Computed values

With r2SCAN with HSE06 band edges, we obtain for the point defect v_S in Ag₂BeGeS₄ (#82) (Δμ at the growth limit of lowest defect ΔH_f) a defect formation energy of the +2 charge state for E_F at the valence band edge of 0.41 eV, a defect formation energy of the +1 charge state for E_F at the valence band edge of 1.31 eV and a defect formation energy of the 0 charge state for E_F at the valence band edge of 1.33 eV.

Calculations on a (001)-oriented surface of Sc₅WRu₆ (#65) (terminated by 3 Sc over 3 Ru) with r2SCAN yield a WF of 2.97 eV.

Calculations on the Mg_Zr–Ca_Zr pair in baddeleyite (ZrO₂) with r2SCAN (remark: the host may rearrange around Ca_Zr–Mg_Zr(-1); the host may rearrange around Ca_Zr–Mg_Zr(-2)) yield a (-/2-) level relative to the valence band maximum of 0.68 eV.

With r2SCAN+rVV10 with HSE06 band edges, we obtain for the point defect Hᵢ in Nb₃TeI₇ (#156) (host decomposition products as atomic reservoirs) a defect formation energy at mid-gap of 1.32 eV.

With r2SCAN+rVV10 with HSE06 band edges, we obtain for the point defect Mg_Bi in BiI₃ (#162) (remark: further charges may be stable) a zero-phonon line energy E_ZPL for capture of an electron by the defect with charge 0 of 2.06 eV, a Franck–Condon relaxation energy on electron trapping by the 0 charge state of 0.87 eV, a mean phonon energy ħω for electron capture at q = 0 of 14 meV, a lower bound on the electron–phonon coupling strength (Huang–Rhys S) for electron capture at defect charge 0 of 61.2, a classical barrier for electron capture by multiphonon emission at a center of charge 0 of 0.41 eV and an emission peak energy for radiative electron capture in charge state 0 of 1.20 eV.

With r2SCAN, we obtain for nickel dissolved at low concentration in FeB-type TiSi (remark: it replaces Si; with a chemical potential of -0.59 eV for the replaced atom) a solution energy relative to the elemental solute of 0.31 eV.

Calculations on a (111̄)-oriented surface of K₃BP₂ (#15) (terminated by K over P, from the bulk band edges) with r2SCAN+rVV10 yield an IP of 3.15 eV.

Calculations on a (0001)-oriented surface of BaHf₄S₈ (#166) (terminated by a half-occupied layer of Ba over 4 S) with r2SCAN+rVV10 yield a specific surface energy of 0.44 J m-2.